Simulation summary

crystal, case, functional, remark, result
parallel H-MoTe2 bilayer switching from AbA BcB to AbA CaC stacking by interlayer sliding, "stacking listed bottom to top, anions in uppercase", optB86b-vdW, the same calculation in r2SCAN+rVV10 missed its lab check; sensitive to the choice of valence shells, width of a shear domain wall (Frenkel-Kontorova model) 3.30 nm
gaseous MoF(NH2), name: amidofluoromolybdenum, binary-encounter-Bethe (BEB) theory on Hartree-Fock orbitals with an ωB97M-V threshold, not checked against measurements; Hartree-Fock's electronic state may differ from DFT's, total electron-impact ionization cross section at 8 eV 0.00430 Å²; total electron-impact ionization cross section at 10 eV 0.244 Å²; total electron-impact ionization cross section at 12 eV 0.647 Å²; total electron-impact ionization cross section at 15 eV 1.53 Å²; total electron-impact ionization cross section at 20 eV 3.19 Å²; total electron-impact ionization cross section at 30 eV 5.61 Å²
Co_5 cluster on the clean Ti-terminated TiN(111) surface, "minimum-energy configuration found, non-reacted with the surface", r2SCAN+rVV10, this method missed its lab check; the slab's magnetism may be an artefact, binding energy per atom against isolated adatoms (positive if bound) 0.37 eV; energy to detach one atom as an isolated adatom 0.54 eV; binding energy per atom against free atoms (positive if bound) 4.54 eV; energy to split into adsorbed clusters of 3 and 2 atoms 0.77 eV
hydrogen–palladium neutral-atom pair in isolation, "lowest state found, a positive value means Pd is the positive end of the dipole", scalar-relativistic r2SCAN, -, dipole moment (0.6 Å apart) 0.79 D; dipole moment (0.7 Å apart) 0.86 D; dipole moment (0.8 Å apart) 0.93 D; dipole moment (0.9 Å apart) 1.03 D; dipole moment (1 Å apart) 1.16 D; dipole moment (1.1 Å apart) 1.30 D